## Ti2NiAs2 (P63/mmc)
DFT-r2SCAN results
lightness in the CIE L*a*b* color space: 77
CIELAB a*: -5
b*: 7
chroma in the CIE L*a*b* colour space: 9

## rhombohedral La2NiAl (R3m)
DFT-r2SCAN results
lightness in the CIE L*a*b* color space: 81
CIELAB a*: -2
b*: -1
chroma in the CIE L*a*b* colour space: 2

## tetragonal Sb (I41/amd)
r2SCAN+rVV10 results
lightness in the CIE L*a*b* color space: 95
CIELAB a*: 0.00
b*: 3
chroma in the CIE L*a*b* colour space: 3

## tetragonal HfTiCu3 (P4/nmm)
DFT-r2SCAN results
lightness in the CIE L*a*b* color space: 78
CIELAB a*: 2
b*: 4
chroma in the CIE L*a*b* colour space: 5

## Ti2CrRu (P4/mmm)
DFT-r2SCAN results
lightness in the CIE L*a*b* color space: 79
CIELAB a*: -1
b*: -1
chroma in the CIE L*a*b* colour space: 2

## orthorhombic LaPt2Si (Cmcm)
DFT-r2SCAN results
lightness in the CIE L*a*b* color space: 70
CIELAB a*: 6
b*: 3
chroma in the CIE L*a*b* colour space: 7

## orthorhombic YPd (Cmcm)
DFT-r2SCAN results
lightness in the CIE L*a*b* color space: 77
CIELAB a*: -1
b*: 8
chroma in the CIE L*a*b* colour space: 8

## tetragonal FePd2Au (P4/mmm)
DFT-r2SCAN results
lightness in the CIE L*a*b* color space: 86
CIELAB a*: -1
b*: 4
chroma in the CIE L*a*b* colour space: 4

## orthorhombic ScZrPt2 (Cmcm)
DFT-r2SCAN results
lightness in the CIE L*a*b* color space: 77
CIELAB a*: -2
b*: 14
chroma in the CIE L*a*b* colour space: 14

## orthorhombic Y2Cu2Ag (Cmmm)
DFT-r2SCAN results
lightness in the CIE L*a*b* color space: 77
CIELAB a*: 7
b*: 12
chroma in the CIE L*a*b* colour space: 14

## orthorhombic BaY5Ag6 (Cmmm)
DFT-r2SCAN results
lightness in the CIE L*a*b* color space: 69
CIELAB a*: 8
b*: 3
chroma in the CIE L*a*b* colour space: 8

## orthorhombic Sc6Ru2Bi (Immm)
DFT-r2SCAN results
lightness in the CIE L*a*b* color space: 76
CIELAB a*: 2
b*: 2
chroma in the CIE L*a*b* colour space: 2

## hexagonal ScZnSn (P63/mmc)
DFT-r2SCAN results
lightness in the CIE L*a*b* color space: 78
CIELAB a*: 1
b*: 2
chroma in the CIE L*a*b* colour space: 3

## Sc2IrPdGa4 (Amm2)
DFT-r2SCAN results
lightness in the CIE L*a*b* color space: 75
CIELAB a*: 5
b*: 1
chroma in the CIE L*a*b* colour space: 6

## monoclinic IrCu3Zn (P21/m)
DFT-r2SCAN results
lightness in the CIE L*a*b* color space: 81
CIELAB a*: 0.00
b*: 1
chroma in the CIE L*a*b* colour space: 1

## Bi2SbTe3 (P-3m1)
r2SCAN+rVV10 results
lightness in the CIE L*a*b* color space: 88
CIELAB a*: -1
b*: -3
chroma in the CIE L*a*b* colour space: 3

## Li2CdGe (Fm-3m)
DFT-r2SCAN results
lightness in the CIE L*a*b* color space: 88
CIELAB a*: -5
b*: -3
chroma in the CIE L*a*b* colour space: 6

## tetragonal TiTa2Nb5 (I4/mmm)
DFT-r2SCAN results
lightness in the CIE L*a*b* color space: 75
CIELAB a*: 4
b*: -2
chroma in the CIE L*a*b* colour space: 4

## SrPtSn3 (I4mm)
DFT-r2SCAN results
lightness in the CIE L*a*b* color space: 79
CIELAB a*: 0.00
b*: -1
chroma in the CIE L*a*b* colour space: 1

## Ag8In2Ga (C2/m)
DFT-r2SCAN results
lightness in the CIE L*a*b* color space: 89
CIELAB a*: 0.00
b*: 3
chroma in the CIE L*a*b* colour space: 3

## rhombohedral Sc4Cu2ZnGa (R-3m)
DFT-r2SCAN results
lightness in the CIE L*a*b* color space: 72
CIELAB a*: 1
b*: 2
chroma in the CIE L*a*b* colour space: 2

## trigonal La2ON (P-3m1)
DFT-r2SCAN results
lightness in the CIE L*a*b* color space: 52
CIELAB a*: 2
b*: 1
chroma in the CIE L*a*b* colour space: 2

## tetragonal TiV2Fe3 (P4/mmm)
DFT-r2SCAN results
lightness in the CIE L*a*b* color space: 75
CIELAB a*: 2
b*: -2
chroma in the CIE L*a*b* colour space: 3

## monoclinic Ca2Ru2Ga3 (C2/m)
DFT-r2SCAN results
lightness in the CIE L*a*b* color space: 76
CIELAB a*: 2
b*: 8
chroma in the CIE L*a*b* colour space: 9